Within HSE06, Ag2Cu3O6 in P-1 is found to have a volume of 12.5 Å3/atom.